{"compound": "decomposition of adsorbed CH3CH2CH to adsorbed CH3CH2C and adsorbed H on the silicon-terminated (10-11) face of hexagonal MoSi2", "method": "harmonic transition-state theory on RPBE//rev-vdW-DF2", "lg(k_fwd/s⁻¹) at 200 °C": 4.0, "lg(k_fwd/s⁻¹) at 300 °C": 5.5, "lg(k_fwd/s⁻¹) at 400 °C": 6.7, "base-10 logarithm of the per-site reverse rate constant in s⁻¹ at 300 °C and unit coverages": 9.1}
{"compound": "AlH3Cl* dissociation to AlH3* + Cl* on the (110) face of the γ phase of TiAl, Al-terminated", "method": "harmonic transition-state theory on optB88-vdW//rev-vdW-DF2", "remark": "the same calculation in rev-vdW-DF2 missed its lab check on barriers; a bond is so stretched that an adsorbate may be little more than its pieces; the saddle has no imaginary mode on a rigid slab", "lg(k_fwd/s⁻¹) at 200 °C": 4.2, "lg(k_fwd/s⁻¹) at 300 °C": 5.7, "lg(k_fwd/s⁻¹) at 400 °C": 6.7}
{"compound": "surface reaction CHNC_ads → CNC_ads + H_ads on single-crystal Co(0001)", "method": "harmonic transition-state theory on r2SCAN+rVV10//rev-vdW-DF2", "remark": "the same calculation in rev-vdW-DF2 missed its lab check on barriers", "lg(k_fwd/s⁻¹) at 200 °C": 4.9, "lg(k_fwd/s⁻¹) at 300 °C": 6.3, "lg(k_fwd/s⁻¹) at 400 °C": 7.3, "base-10 logarithm of the per-site reverse rate constant in s⁻¹ at 300 °C and unit coverages": 7.3}
{"compound": "breakup of surface-bound CHC into adsorbed CH and a C adatom on the ruthenium/silicon-terminated (110) face of RuSi with the CsCl crystal structure", "method": "harmonic transition-state theory on rev-vdW-DF2", "remark": "this method missed its lab check on barriers; a much lower path may exist", "lg(k_fwd/s⁻¹) at 200 °C": -3.0, "lg(k_fwd/s⁻¹) at 300 °C": -0.3, "lg(k_fwd/s⁻¹) at 400 °C": 1.6, "base-10 logarithm of the per-site reverse rate constant in s⁻¹ at 300 °C and unit coverages": 4.2}
{"compound": "CH3CH* → CH3* + CH* reaction on nickel-terminated δ-Ni2Si(100) (axes b < a < c)", "method": "harmonic transition-state theory on optB88-vdW//rev-vdW-DF2", "remark": "the same calculation in rev-vdW-DF2 missed its lab check on barriers", "lg(k_fwd/s⁻¹) at 200 °C": -0.2, "lg(k_fwd/s⁻¹) at 300 °C": 2.2, "lg(k_fwd/s⁻¹) at 400 °C": 3.8, "base-10 logarithm of the per-site reverse rate constant in s⁻¹ at 300 °C and unit coverages": 5.2}
{"compound": "CCHCHCO* + O* → CCCHCO* + OH* step on the (110) surface of Mo", "method": "harmonic transition-state theory on r2SCAN+rVV10//rev-vdW-DF2", "remark": "the same calculation in rev-vdW-DF2 missed its lab check on barriers", "log10(k_f/s⁻¹) at 200 °C, per site at unit coverages": -8.1, "log10(k_f/s⁻¹) at 300 °C, per site at unit coverages": -4.3, "log10(k_f/s⁻¹) at 400 °C, per site at unit coverages": -1.7, "base-10 logarithm of the per-site reverse rate constant in s⁻¹ at 300 °C and unit coverages": 5.2}
{"compound": "the reaction CH2CNC* → CH2C* + CN* on Ir(111)", "method": "harmonic transition-state theory on optB88-vdW//rev-vdW-DF2", "remark": "the same calculation in rev-vdW-DF2 missed its lab check on barriers", "lg(k_fwd/s⁻¹) at 200 °C": 7.1, "lg(k_fwd/s⁻¹) at 300 °C": 8.3, "lg(k_fwd/s⁻¹) at 400 °C": 9.1, "base-10 logarithm of the per-site reverse rate constant in s⁻¹ at 300 °C and unit coverages": 2.4}
{"compound": "MoO2NBr(ad) → MoO2N(ad) + Br(ad) on β-Mo2N(001) (Mo/N-terminated)", "method": "harmonic transition-state theory on RPBE//rev-vdW-DF2", "lg(k_fwd/s⁻¹) at 200 °C": 12.2, "lg(k_fwd/s⁻¹) at 300 °C": 12.3, "lg(k_fwd/s⁻¹) at 400 °C": 12.3, "base-10 logarithm of the per-site reverse rate constant in s⁻¹ at 300 °C and unit coverages": 9.6}
{"compound": "surface reaction CH3C(O)CHC(O)CH2O_ads → CH3C(O)CHC(O)CHO_ads + H_ads on single-crystal Cu(111)", "method": "harmonic transition-state theory on rev-vdW-DF2", "remark": "this method missed its lab check on barriers", "lg(k_fwd/s⁻¹) at 200 °C": 5.7, "lg(k_fwd/s⁻¹) at 300 °C": 7.0, "lg(k_fwd/s⁻¹) at 400 °C": 8.0, "base-10 logarithm of the per-site reverse rate constant in s⁻¹ at 300 °C and unit coverages": 9.0}
{"compound": "reaction Rh(acac)* + O* → Rh* + CH3C(O)2CHC(CH3)O* on Rh(211)", "system": "acac: acetylacetonate", "method": "harmonic transition-state theory on r2SCAN+rVV10//rev-vdW-DF2", "remark": "the same calculation in rev-vdW-DF2 missed its lab check on barriers; the slab's lower magnetic state isn't used", "log10(k_f/s⁻¹) at 200 °C, per site at unit coverages": -4.2, "log10(k_f/s⁻¹) at 300 °C, per site at unit coverages": -1.2, "log10(k_f/s⁻¹) at 400 °C, per site at unit coverages": 0.8, "base-10 logarithm of the per-site reverse rate constant in s⁻¹ at 300 °C and unit coverages": 6.2}
{"compound": "surface reaction (CH3)3CNH_ads → (CH3)3CN_ads + H_ads on single-crystal W(110)", "method": "harmonic transition-state theory on optB88-vdW//rev-vdW-DF2", "remark": "the same calculation in rev-vdW-DF2 missed its lab check on barriers", "lg(k_fwd/s⁻¹) at 200 °C": 11.0, "lg(k_fwd/s⁻¹) at 300 °C": 11.4, "lg(k_fwd/s⁻¹) at 400 °C": 11.7, "base-10 logarithm of the per-site reverse rate constant in s⁻¹ at 300 °C and unit coverages": -0.4}
{"compound": "decomposition of adsorbed BHOCH(CH2N(CH3)2)(CH3) to adsorbed 1-dimethylamino-2-propoxide and adsorbed BH on Ni(111)", "system": "dmap: 1-dimethylamino-2-propoxide", "method": "harmonic transition-state theory on rev-vdW-DF2", "remark": "this method missed its lab check on barriers", "lg(k_fwd/s⁻¹) at 200 °C": -1.6, "lg(k_fwd/s⁻¹) at 300 °C": 0.9, "lg(k_fwd/s⁻¹) at 400 °C": 2.7, "base-10 logarithm of the per-site reverse rate constant in s⁻¹ at 300 °C and unit coverages": 6.2}
{"compound": "NbCl* + * → Nb* + Cl* on Si-terminated NbSi2(10-12), with * a surface site", "method": "harmonic transition-state theory on r2SCAN+rVV10//rev-vdW-DF2", "remark": "the same calculation in rev-vdW-DF2 missed its lab check on barriers", "lg(k_fwd/s⁻¹) at 200 °C": -1.5, "lg(k_fwd/s⁻¹) at 300 °C": 0.9, "lg(k_fwd/s⁻¹) at 400 °C": 2.6}
{"compound": "AlF* → Al* + F* step on the (110) surface of IrAl with mixed Al/Ir termination", "method": "harmonic transition-state theory on rev-vdW-DF2", "remark": "this method missed its lab check on barriers", "lg(k_fwd/s⁻¹) at 200 °C": -6.2, "lg(k_fwd/s⁻¹) at 300 °C": -3.0, "lg(k_fwd/s⁻¹) at 400 °C": -0.7, "base-10 logarithm of the per-site reverse rate constant in s⁻¹ at 300 °C and unit coverages": 11.1, "log10 of the reaction probability per incident gas molecule at 300 °C": 0.0}
{"compound": "surface dissociation step AlCl2F* + * → AlClF* + Cl* on Al/Rh-terminated RhAl(110)", "method": "harmonic transition-state theory on RPBE//rev-vdW-DF2", "remark": "the saddle has no imaginary mode on a rigid slab", "lg(k_fwd/s⁻¹) at 200 °C": 10.7, "lg(k_fwd/s⁻¹) at 300 °C": 11.1, "lg(k_fwd/s⁻¹) at 400 °C": 11.4, "base-10 logarithm of the per-site reverse rate constant in s⁻¹ at 300 °C and unit coverages": 10.2, "log10 of the reaction probability per incident gas molecule at 300 °C": 0.0}
{"compound": "C2H4* → CH2CH* + H* on the Al-terminated θ-CuAl2(001) surface", "method": "harmonic transition-state theory on optB88-vdW//rev-vdW-DF2", "remark": "the same calculation in rev-vdW-DF2 missed its lab check on barriers", "lg(k_fwd/s⁻¹) at 200 °C": -0.5, "lg(k_fwd/s⁻¹) at 300 °C": 1.9, "lg(k_fwd/s⁻¹) at 400 °C": 3.6, "base-10 logarithm of the per-site reverse rate constant in s⁻¹ at 300 °C and unit coverages": 1.1, "log10 of the reaction probability per incident gas molecule at 300 °C": -4.3}
{"compound": "conversion of the ring species cyclo[C(CH2CH3)CH2CH2CH2CHCH]* to cyclo[C(CH2CH3)CH2CH2CHCHCH]* with release of H* onto Ru(0001)", "method": "harmonic transition-state theory on rev-vdW-DF2", "remark": "this method missed its lab check on barriers", "lg(k_fwd/s⁻¹) at 200 °C": 8.4, "lg(k_fwd/s⁻¹) at 300 °C": 9.3, "lg(k_fwd/s⁻¹) at 400 °C": 10.0, "base-10 logarithm of the per-site reverse rate constant in s⁻¹ at 300 °C and unit coverages": 5.3}
{"compound": "SiI2OCH3* → SiIOCH3* + I* on the Si-terminated TaSi2(10-12) surface", "method": "harmonic transition-state theory on optB88-vdW//rev-vdW-DF2", "remark": "the same calculation in rev-vdW-DF2 missed its lab check on barriers", "lg(k_fwd/s⁻¹) at 200 °C": 9.5, "lg(k_fwd/s⁻¹) at 300 °C": 10.0, "lg(k_fwd/s⁻¹) at 400 °C": 10.3}
{"compound": "the reaction MoCp2* → Mo(Cp)* + (Cp)* on Si-terminated Mo3Si(110)", "method": "harmonic transition-state theory on r2SCAN+rVV10//rev-vdW-DF2", "remark": "the same calculation in rev-vdW-DF2 missed its lab check on barriers", "lg(k_fwd/s⁻¹) at 200 °C": 10.3, "lg(k_fwd/s⁻¹) at 300 °C": 10.8, "lg(k_fwd/s⁻¹) at 400 °C": 11.2, "base-10 logarithm of the per-site reverse rate constant in s⁻¹ at 300 °C and unit coverages": 0.7}
{"compound": "reaction C6H6* → cyclo[CCHCHCHCHCH]* + H* on Si-terminated C54-TiSi2(111)", "method": "harmonic transition-state theory on rev-vdW-DF2", "remark": "this method missed its lab check on barriers", "lg(k_fwd/s⁻¹) at 200 °C": 2.1, "lg(k_fwd/s⁻¹) at 300 °C": 3.8, "lg(k_fwd/s⁻¹) at 400 °C": 5.0, "base-10 logarithm of the per-site reverse rate constant in s⁻¹ at 300 °C and unit coverages": 3.9, "log10 of the reaction probability per incident gas molecule at 300 °C": -7.5}
{"compound": "elementary step cyclo-CH(SiCl2)CHCHCHCH* → (Cp)* + SiCl2* on the Si termination of MnP-type RhSi(011) (lattice parameters b < a < c)", "method": "harmonic transition-state theory on optB88-vdW//rev-vdW-DF2", "remark": "the same calculation in rev-vdW-DF2 missed its lab check on barriers", "lg(k_fwd/s⁻¹) at 200 °C": 4.0, "lg(k_fwd/s⁻¹) at 300 °C": 5.7, "lg(k_fwd/s⁻¹) at 400 °C": 7.0, "base-10 logarithm of the per-site reverse rate constant in s⁻¹ at 300 °C and unit coverages": 8.8}
{"compound": "cleavage of adsorbed TaNI into adsorbed TaI and one N adatom on the N-terminated (10-11) face of epsilon-TaN", "method": "harmonic transition-state theory on rev-vdW-DF2", "remark": "this method missed its lab check on barriers; the saddle has no imaginary mode on a rigid slab", "lg(k_fwd/s⁻¹) at 200 °C": -1.6, "lg(k_fwd/s⁻¹) at 300 °C": 0.9, "lg(k_fwd/s⁻¹) at 400 °C": 2.7, "base-10 logarithm of the per-site reverse rate constant in s⁻¹ at 300 °C and unit coverages": 9.0}
{"compound": "the reaction Al(CH3CH(CH2)CH3)I* → Al(CH3CH(CH2)CH3)* + I* on Al-terminated Al3Ti(110)", "method": "harmonic transition-state theory on rev-vdW-DF2", "remark": "this method missed its lab check on barriers", "lg(k_fwd/s⁻¹) at 200 °C": 11.0, "lg(k_fwd/s⁻¹) at 300 °C": 11.2, "lg(k_fwd/s⁻¹) at 400 °C": 11.4, "base-10 logarithm of the per-site reverse rate constant in s⁻¹ at 300 °C and unit coverages": 12.3}
{"compound": "decomposition of adsorbed C5H5 to adsorbed cyclo[CCHCHCHCH] and adsorbed H over Al/Sc-terminated Al3Sc(111)", "method": "harmonic transition-state theory on r2SCAN+rVV10//rev-vdW-DF2", "remark": "the same calculation in rev-vdW-DF2 missed its lab check on barriers", "lg(k_fwd/s⁻¹) at 200 °C": -2.7, "lg(k_fwd/s⁻¹) at 300 °C": 0.0, "lg(k_fwd/s⁻¹) at 400 °C": 1.9, "base-10 logarithm of the per-site reverse rate constant in s⁻¹ at 300 °C and unit coverages": -0.1}